Simulation summary

At the hybrid DFT (HSE06) level, an InZnLa2(110) slab (space group P4/mmm) (10.6 Å slab) shows a computed energy gap of 0.00 eV. According to hybrid DFT (HSE06), a Ni3ZrGe2(10-10) slab (space group P63/mmc) (10.3 Å slab) has a computed energy gap of 0.00 eV. At the HISS level, C40 TiSi2 (space group P6222) shows a computed energy gap of 0.00 eV. In the lab, TiSi2 (ε) shows a band gap of 0 eV (metallic, no gap). At the hybrid DFT (HSE06) level, a thin film exposing the (101) face of Mn3N2 (thickness t ≈ 11 Å) (remark: not the ground state) shows a computed energy gap of 0.00 eV. At the HISS level, the (11-20) surface of AlBAs2 (space group R3m) (7.3 Å film) shows a computed energy gap of 1.73 eV. At the DFT (LDA) level, CoHf3Ge2 (space group Pnma) shows a computed energy gap of 0.00 eV. According to r2SCAN+rVV10, the (100) surface of Nb2Co2In (space group P4/mbm) (14.0 Å film) has a computed energy gap of 0.00 eV. At the hybrid DFT (HSE06) level, a CdPdLa(10-10) slab (space group P-62m) (13.2 Å slab) shows a computed energy gap of 0.00 eV. At the hybrid DFT (HSE06) level, a Mo5Nb2Ta(100) slab (space group I4/mmm) (11.2 Å slab) shows a computed energy gap of 0.00 eV. According to hybrid DFT (HSE06), a thin film exposing the (110) face of Au2PtLa8 (thickness t ≈ 10 Å (ordered-cell indices), Y substitution at the outermost La sites) has a computed energy gap of 0.00 eV. At the B1WC level, Li6AsP (space group Amm2) shows a computed energy gap of 1.26 eV. At the HISS level, the (100) surface of FeBi2F8 (space group C2/m) (9.3 Å film) shows a computed energy gap of 3.20 eV.